First-principles data

- Si-substituted Hf₀.₅Zr₀.₅O₂ in the antipolar orthorhombic Pbca structure (6.25% of cation sites) with uncompensated vacancies on 3.12% of the O sublattice, zero external stress, random alloy modelled by one Hf₁₅Zr₁₅Si₂O₆₂ SQS: r2SCAN meta-GGA (remark: not checked against measurements; the polar phase is strongly distorted) energy relative to the polar orthorhombic Pca2_1 phase 32.5 meV per formula unit
- PF₃ adsorbed on Si-terminated PtSi(011) (axes b < a < c): rev-vdW-DF2 (remark: this method missed its lab check) binding energy to the surface (negative if bound) -0.45 eV, formation energy w.r.t. HF(g) + PH₃(g) + H₂(g) -1.85 eV
- 4H-SiC, V_C-V_Si associate, 4H polytype, charge -3, spin 1/2, on the hexagonal site of C and the quasi-cubic site of Si, about Cs symmetry, nucleus: Si with 4 C at 1.87 to 1.89 Å, 3.03 Å from the atom with the most spin: PBEsol on HSE06 geometries N↑ − N↓ in the atom's Voronoi cell 0.018 electrons
- gas-phase reaction SeH(vinyl) → SeH2 + C2H2: PBE0-D3(BJ) magnitude of the imaginary frequency at the transition state 1811 cm-1, breaking C-H bond length in the transition state 1.292 Å, breaking Se-C bond length in the transition state 2.794 Å, Se···H separation in the TS structure for the nascent bond 1.891 Å
- bare Ru(0001) as against amorphous SiO₂ with 4.1 × 10¹⁴ OH/cm², initial uptake of (2,4-dimethylpentadienyl)(ethylcyclopentadienyl)ruthenium after the inhibitor trimethoxy(propyl)silane (100 Pa; a full layer wherever it stays), under 10 Pa of precursor: transition-state theory on optB88-vdW//r²SCAN+rVV10 (no better than guessing on published processes) (remark: r2SCAN+rVV10 missed its lab check on sticking probabilities; first steps on ideal surfaces, not a film's selectivity; one patch of a glass that a learned potential made; the slab has a lower form; this approach missed its lab check on selectivity; uptake on Ru(0001) may be too high; uptake on SiO2 is rough) log10 uptake rate on Ru(0001) minus log10 uptake rate on SiO₂ at 250 °C 21.9, log10 uptake rate on Ru(0001) minus log10 uptake rate on SiO₂ at 350 °C 18.5
- alpha-GaN, In_Ga-V_N associate, total magnetic moment 1 μB for q = +2 and 0 μB for q = +1: HISS mass-weighted atomic displacement between the relaxed +2 and +1 charge states 3.53 amu^½ Å, largest single-atom relaxation between charge states +2 and +1 0.21 Å
- zinc-blende Si₀.₅Ge₀.₅ [F4̄3m], V_Si-Hᵢ associate, an ordered alloy, charge 0, spin 1/2, about Cs symmetry, nucleus: Ge with 4 Si at 2.40 to 2.41 Å, 3.96 Å from the atom with the most spin, mean of 2 alike: PBEsol on HSE06 geometries N↑ − N↓ in the atom's Voronoi cell 0.034 electrons
- atomic F adsorbed on Mo(110), with half a layer of O in threefold hollows (2×1), adsorbate surface density 0.89 × 10¹⁸ m⁻²: r²SCAN+rVV10 (remark: not checked against measurements) ΔE_ads (negative means binding) -4.90 eV, binding energy relative to ½ F₂ (negative = more stable than ½ F₂) -4.04 eV
- amorphous HfO2 with 6.7 OH per nm², Cl atom (in ClMoO2; bonded to Mo; accepting an H bond from O) of the adsorbed product of the step O-H* + MoO2Cl2 → O-MoO2Cl* + HCl, coverage 0.84 per nm²: HSE06 ΔSCF on r²SCAN+rVV10 geometries (remark: its lab check passed, but had no case like this; one small patch, and a learned potential made the glass; the product may have lower forms) EB(Cl 2p3/2) (adsorbate-free surface E_vac = 0, calibrated to one experimental line) 203.27 eV
- one additional H atom incorporated in an amorphous W₂N matrix, in one cell, at the highest saddle of the easiest endless path, with nearby atoms W 1.77, W 1.90, W 1.91, W 2.24 Å away, without zero-point energy: RPBE on rescaled r²SCAN geometries (remark: not checked against measurements; for H in metallic glasses such barriers are mostly above the measured ones; a learned potential made the glass) permeability activation energy EΦ per atom referenced to H₂(g) 0.81 eV, activation energy for diffusion Qd 0.96 eV
- RuH₂(PF₃)₄_ads → RuH₂(PF₃)₃_ads + PF₃_ads step on the Ru/Si-terminated surface of CsCl-type RuSi(110): rev-vdW-DF2 (remark: this method puts whole depositions too far uphill) reaction energy with each species adsorbed separately -2.18 eV
- the aqueous cleavage of the Si-N bond of Si(NHSiH3)(OSiH3)(OH)-NHSiH3 (a cluster model of silicon oxynitride) by acid hydrolysis with H3O⁺, 3 further explicit waters, etchant at 1 mol/L, an alternative to the lowest path found, associative path: LC-ωPBE-D3(BJ)/SMD//B3LYP-D4 (remark: this method missed its lab check; ωB97M-V's Si-N barriers are far below those from measured etch rates) Gibbs free energy barrier at 25 °C (largest rise from the reactants or any preceding minimum) 51.1 kJ mol⁻¹
- 2H-WS₂, Agᵢ defect: r²SCAN+rVV10 with HSE06 band edges (remark: a lower state may be missing; less sure for a partly filled d or f shell; may be too deep; only probably shallow) (0/1+) CTL above the VBM 1.49 eV, (0/1+) CTL below the CBM 0.09 eV
- amorphous multicomponent oxide with In, Ga and Zn cations in a mole ratio of 2:1:2, O atom (neighbours Ga at 1.85 Å (which has 3 O), Ga at 1.88 Å (5 O), Zn at 2.11 Å (4 O), Zn at 2.14 Å (5 O); 3.43 Å from the defect) at an O vacancy (charge +1; the missing O was bonded to 1 In, 1 Ga and 1 Zn; nearest metals Ga at 1.9 Å, Zn at 2.1 Å, Zn at 2.6 Å, In at 3.0 Å and Ga at 3.7 Å): HSE06 on r²SCAN geometries (remark: not checked against measurements; a learned potential made the glass; this form is never the stable one in HSE06) one-third of the trace of the ¹⁷O hyperfine tensor -31.6 MHz, principal ¹⁷O hyperfine coupling constant of smallest magnitude -21.0 MHz, ¹⁷O hyperfine tensor eigenvalue of second-largest magnitude -21.2 MHz, largest-magnitude ¹⁷O A-tensor principal component -52.4 MHz
- amorphous Al2O3 with 7.2 OH per nm², C atom (in a molecule with no bond to the surface; bonded to H, C and S; one of 2 alike) of intact adsorbed thiophene, coverage 0.90 per nm²: PBEsol ΔSCF on r²SCAN+rVV10 geometries (remark: not checked against measurements; one small patch, and a learned potential made the glass; the surface is metastable, as it has a lower form; a bond of the surface opens) core-level C 1s binding-energy shift (relative to C bonded to H, C and S in gaseous thiophene) -0.91 eV
- (100)-oriented orthorhombic Hf₀.₅Zr₀.₅O₂ on amorphous SiO₂, O atom (bonded to 2 Zr at 2.03 to 2.09 Å and 1 Hf at 2.23 Å; 2.2 Å from the defect's centre; 2.8 Å into the orthorhombic Hf0.5Zr0.5O2 from the interface) at an O vacancy (charge +2; 1.8 Å into the orthorhombic Hf0.5Zr0.5O2 from the interface) in a stack: HSE06 ΔSCF (remark: atoms' shifts narrowly missed their lab check; one small model of the interface; the alloy is an ordered stand-in) core-level O 1s binding-energy shift (relative to the mean line inside the orthorhombic Hf0.5Zr0.5O2 without the defect) 0.31 eV
- bare Ru(0001), C atom (in C12H13Ru; bonded to H, 2 C and Ru; C-C 1.42 to 1.46 Å, C-Ru 2.39 Å; one of 6 alike) of reacted (benzene)(1,3-cyclohexadiene)ruthenium (split into C12H13Ru (on Ru) and H (on Ru)), coverage 0.99 per nm²: r²SCAN+rVV10 (remark: other products may be lower) C–H bond length 1.09 Å, height above the topmost non-hydrogen atom of the adsorbate-free surface 2.8 Å
- Ni2Al3 [P-3m1], interstitial C, most stable site, C next to 1 Ni and 4 Al: r2SCAN meta-GGA (remark: rough, from a coarse k-mesh) relaxation volume 7.8 Å3
- gas-phase dissociative ionization e⁻ + AsH2(tBu) → AsH(tBu)⁺ (rearranged) + H + 2 e⁻: ωB97M-V//ωB97X-D3(BJ) (remark: not checked against measurements) minimum energy thermochemically required for the reaction at 0 K 10.73 eV
- gas-phase dissociative ionization e⁻ + MoCpH2 → MoH2 + Cp⁺ + 2 e⁻: ωB97M-V//ωB97X-D3(BJ) (remark: not checked against measurements) minimum energy thermochemically required for the reaction at 0 K 11.81 eV
- near-interface N dangling bond with mixed back bonds (two Si, one Ga) for Si₃N₄ on polar-oriented Al₀.₂₅Ga₀.₇₅N, 1.1 Å into the amorphous Si3N4 from interface 1, the metal face, (0001), of Al0.25Ga0.75N against Si3N4: HSE06 hybrid DFT (remark: one site in one model) total spin magnetization in charge state +1 0.00 Bohr magnetons, shortest bond length of the N atom, to N, charge state +1 1.524 Å, IAO atomic charge of N for the defect in charge state +1 -0.63 e
- N on O's site with added H near the interface of amorphous HfO2 on amorphous InGaZn4O7, 0.5 Å into the amorphous InGaZn4O7 from interface 1: HSE06 hybrid DFT (remark: one site in one model; its depth differs with its charge; the passivant doesn't stay bonded at the defect; a nearby site is lower; a lower state of another sort isn't counted; includes a wider rearrangement of the stack; not checked against measurements) binding energy with respect to atomic H (positive = exothermic binding) at EF = EV of amorphous InGaZn₄O₇ 7.46 eV, binding energy of H relative to a free H atom (positive if bound), Fermi level at midgap of amorphous InGaZn₄O₇ 4.98 eV
- amorphous Si3N4 with 4.3 NH2 and 4.3 NH per nm², reaction [C5H9O2]* + MoCl5 → Cl* + [C5H9O2]MoCl4 at a full inhibitor layer of pivalic acid (bound by tBuCOOH + NH2* → C5H9O2* + NH3; 3.4 per nm²), 1.16 nm² cell, gas at 10 Pa: transition-state theory on HSE06-D3(BJ)//r²SCAN+rVV10 (remark: not checked against measurements; from a constrained structure, not a true saddle; its edge-sharing tetrahedra may be unusually reactive; its electronic state is in doubt; one patch of a glass that a learned potential made; the final products' energy is unknown; the slab has a lower form; with estimated vibrations) log10 of the site-normalised net rate (s⁻¹) at 250 °C, parallel reactions not considered -51.8, log10 of the site-normalised net rate (s⁻¹) at 400 °C, parallel reactions not considered -40.8, log10 of the site-normalised net rate (s⁻¹) at 550 °C, parallel reactions not considered -33.7
- reaction Ti(CH3CH(CH3)O)3* → Ti(CH3CH(CH3)O)2* + CH3CH(CH3)O* on Si-terminated C49-TiSi2(021) (axes a < c < b): harmonic transition-state theory on rev-vdW-DF2 (remark: this method missed its lab check on barriers; the surface itself rearranges) log10 of the backward rate constant in site⁻¹ s⁻¹ at 300 °C and unit coverages 4.2